DFT results

Formula, Symmetry, Case, Functional, Result
Ag2BaF8Ir, P2/m, +1.5% biaxial strain in the (100) plane, r2SCAN, volume 15.6 Å³ per atom
PbW3, Pm-3n, -, r2SCAN, density of states within about 0.2 eV of the Fermi level 0.553 states/eV per atom; shear modulus (Hill average) 92.63 GPa; Young's modulus (Hill average) 246.9 GPa; elastic constant C11 433.4 GPa; elastic constant C12 152.2 GPa; elastic constant C44 69.64 GPa
SnTe2, P63mc, +1.5% uniaxial strain along [0001], HSE06+D3(BJ), density of states within about 0.2 eV of the Fermi level 0.218 states/eV per atom
hexagonal cadmium(II) sulfide, -, -1% biaxial strain in the (10-10) plane, PBEsol, lowest optical phonon at the zone centre (negative if imaginary) 41.10 cm⁻¹
CoCu8Pt4Ru, P2/m, -, PBEsol+DMFT, largest lasting moment of a d shell in the paramagnet 1.191 μB; largest instantaneous moment of a d shell 1.736 μB; mass enhancement of the quasiparticles 2.069
Hf4Si2CN, P-3m1, -, PBEsol, lowest optical phonon at the zone centre (negative if imaginary) 66.30 cm⁻¹
NbPtIn, P-62m, -, LDA, density of states within about 0.2 eV of the Fermi level 0.791 states/eV per atom
Co3Ni3Ru, R3m, +1.5% biaxial strain in the (0001) plane, PBEsol, volume 11.2 Å³ per atom
Ba4IrO6, R-3c, -, r2SCAN, volume 17.4 Å³ per atom
Hf3In3Zr2, Immm, -, HSE06, density of states within about 0.2 eV of the Fermi level 0.552 states/eV per atom; shear modulus (Hill average) 49.95 GPa; Young's modulus (Hill average) 129.4 GPa; Poisson's ratio (Hill average) 0.296; longitudinal speed of sound in a polycrystal 4.144 km/s; transverse speed of sound in a polycrystal 2.231 km/s
AlW4, I4/m, -, PBEsol, density of states within about 0.2 eV of the Fermi level 0.485 states/eV per atom; shear modulus (Hill average) 130.4 GPa; Young's modulus (Hill average) 336.5 GPa; elastic constant C11 433.5 GPa; elastic constant C12 161.6 GPa; elastic constant C13 198.7 GPa
CrMg2N4Zr, P2/m, -, EV93, net moment 0.25 μB per atom